First-principles data

DFT-r2SCAN predicts that a neutral Nb antisite on the Cr site (site 2 of 2) in NbMoCr₂N₂ [P4mm] (24-atom supercell) has an average outward relaxation of the first-neighbor shell around the defect of 0.076 angstrom and a max. displacement of host atoms of 0.076 angstrom.

DFT-r2SCAN predicts that a Bi substitutional on Hf in BaB₂HfO₆ [R-3] (1 out of 4) has a net magnetic moment of the simulation cell (spin only) of 0.999 Bohr magnetons and a largest on-site spin moment of 0.188 Bohr magnetons.

DFT-HSE06 gives BiTlF₆ [R-3] a calculated largest gap near EF of 3.950 eV and a calculated electronic gap between occupied and empty levels of 3.950 eV.

DFT-HSE06 gives a neutral vacancy on the La sublattice in LaAg₆Al₂ [P4/mmm] (36-atom supercell) a DOS within ~0.4 eV of EF of 0.363 states/eV per atom.

DFT-PBEsol gives the (11-20) surface of Cr2GaN [R3m] (8.5 Å film) (remark: doubtful) a net magnetization of 0.34 μB per atom.

DD-r2SCANH predicts that Tl2MnSnCl6 [R-3] (remark: not the ground state) has a calculated largest gap near EF of 3.837 eV, a calculated electronic gap between occupied and empty levels of 3.837 eV and a largest on-site spin moment of 4.574 Bohr magnetons.

r2SCAN+D3(BJ) gives a neutral vacancy on the S sublattice (site 2 of 6) in W₃MoS₆Te₂ [P3m1] (36-atom supercell) an average outward relaxation of the first-neighbor shell around the defect of -0.015 angstrom and a max. displacement of host atoms of 0.062 angstrom.

PET-OMat-S (machine-learned potential) predicts that Ag6NiRh2Au3 [Cmmm] has a VRH shear modulus G of 32.23 GPa, a Hill-averaged Young's modulus of 88.73 GPa, a largest normal-mode wavenumber at the simulation cell's Brillouin-zone center of 189.2 cm⁻¹, an energy of mixing ΔE_mix (reference states: Ag₂NiAu and Ag₂RhAu, both in space group P4/mmm) of 3.533 meV per atom, a Poisson's ratio (Hill) of 0.376 and a polycrystalline longitudinal sound velocity of 3.603 km s⁻¹.